- N on Se's site beside a vacancy of Se across the layer in free-standing monolayer 2H-MoSe2: r²SCAN+rVV10 + SOC (remark: such values missed their lab check) E(+/0) - E_VBM 0.33 eV, E_CBM - E(+/0) 1.13 eV, defect level ε(+1/0) with respect to the vacuum level -5.15 eV, E(0/−) - E_VBM 1.14 eV, E_CBM - E(0/−) 0.32 eV, defect level ε(0/-1) with respect to the vacuum level -4.34 eV
- Hf adatom on freestanding monolayer 1T-PtSe2: HSE06 (remark: an unsure charge correction; such values missed their lab check) E(2+/+) - E_VBM -0.41 eV, E_CBM - E(2+/+) 2.39 eV, defect level ε(+2/+1) with respect to the vacuum level -6.55 eV